First-principles data

[DFT-r2SCAN] V2MoRu [P4/mmm, no. 123]: bulk modulus = 259 GPa
[MVS] AuCd-type MoIr, -2% uniaxial strain along [001]: density of states within about 0.2 eV of the Fermi level = 0.634 states/eV per atom, mean Fermi velocity = 6.208 10⁵ m/s